PBEsol with a finer k-mesh on r2SCAN+rVV10 geometries predicts that a short-circuited W(110)/ZrO$_2$(001)/W(110) capacitor with a polar Pca2_1 film (8 cation planes thick, bcc W strained to fit the film, abrupt single-domain model, polarization counted from cubic fluorite, with 1/2 O added for each outermost cation at its top interface, polarized away from the top interface) (remark: not checked against measurements; includes any change in the interface's reconstruction) has an O insertion energy at the stoichiometric interface (μ$_O$ from O$_2$ at 0 K, no correction applied) of -3.92 eV per O added. PBEsol with a finer k-mesh on r2SCAN+rVV10 geometries predicts that a ferroelectric o-phase (Pca21) ZrO$_2$ (001) layer between two grounded Ti-terminated TiN (111) contacts (8 cation planes thick, rock-salt TiN strained to fit the film, abrupt single-domain model, polarization counted from cubic fluorite, with 1 O added for each outermost cation at its top interface, polarized away from the top interface) (remark: not checked against measurements; includes any change in the interface's reconstruction) has an O insertion energy at the stoichiometric interface (μ$_O$ from O$_2$ at 0 K, no correction applied) of -4.88 eV per O added. r2SCAN+rVV10 predicts that a short-circuited Ru(0001)/ZrO$_2$(111)/Ru(0001) capacitor with a polar Pca2_1 film (6 cation planes thick, hcp Ru strained to fit the film, abrupt single-domain model, polarization counted from cubic fluorite, with 1/2 O added for each outermost cation at its top interface, polarized away from the top interface) (remark: not checked against measurements; includes any change in the interface's reconstruction) has an O insertion energy at the stoichiometric interface (μ$_O$ from O$_2$ at 0 K, no correction applied) of -2.53 eV per O added. RPBE on r2SCAN+rVV10 geometries gives a shorted capacitor of polar (Pca21) HfO2 (001) between Mo(110) electrodes (8 cation planes thick, bcc Mo strained to fit the film, abrupt single-domain model, polarization counted from cubic fluorite, with 1 O added for each outermost cation at its top interface, polarized toward the top interface) (remark: not checked against measurements; an energy is sensitive to the k-mesh; includes any change in the interface's reconstruction) an O insertion energy at the stoichiometric interface (μ$_O$ from O$_2$ at 0 K, no correction applied) of -3.36 eV per O added.